DFT results

Task: estimate the HSE result for As1 Bi1 Ga4 In2 P3 Sb1 [#5].
Answer: In2Ga4AsP3Sb2–In2Ga4AsP3Bi2 mixing energy (C2 endmembers as reference) 1.728 meV per atom